DFT results

Formula	Symmetry	System	Theory	Isotropic surface stress f (tensile positive) [N/m]
ZnBa3O4	#167	(10-14)-oriented surface, Ba termination above O	DFT-r2SCAN	0.0
marcasite-type nickel diantimonide	-	(101)-oriented surface, Sb termination above Ni	DFT-r2SCAN	0.1